Formula	Space group	System	Method	Remark	me* [m0]
CaZnGe2O6	P4/mmm	-	DFT (PBEsol)	-	0.43
BiInS2Te	Imm2	-	DFT (PBE)	-	0.91
SnSi3Ge4	P-4m2	-	DFT (PBE)	doubtful: the gap is so narrow that the bands may be inverted	0.14
cubic perovskite LaAlO3	-	-	LAK	-	0.55
kalsilite (KAlSiO4)	P63	-	DFT (r2SCAN)	-	0.50
Mg2HfTiO6	Fm-3m	-	DFT (PBE)	-	0.28
YLaSiGeO7	P1	+1.2% (010) biaxial strain	DFT (PBEsol)	-	0.50
PbSi5N8	I-4	-	GFN1-xTB (tight binding)	-	0.94
HgPbSe2	P3m1	-	DFT (PBE)	-	0.13
YAl3InN5	Imm2	at the lattice parameters of YSc3InN5	DFT (PBEsol)	-	0.12
Mg3Bi2S2Cl8	C2/m	-	r2SCAN+D3(BJ)	-	0.95
Ge2BiSbS5	Cm	-	DFT (PBEsol)	doubtful: the gap is so narrow that the bands may be inverted	0.14